When the reaction O-H* + O-La(OH)2* → (O)2La(OH)* + H2O (condensation; following O-H* + LaCp3 → O-La(C5H5)2* + CpH and then O-La(C5H5)2* + H2O → O-La(C5H5)(OH)* + CpH and then O-La(C5H5)(OH)* + H2O → O-La(OH)2* + CpH; the grafted La is bonded to one O and two OH of the surface) on hydroxylated α-Al2O3(0001), with 15.3 bridging OH per nm² (cell area 1.37 nm²) is calculated with r²SCAN+rVV10, the newly formed La–O bond distance in the final state is 2.25 Å.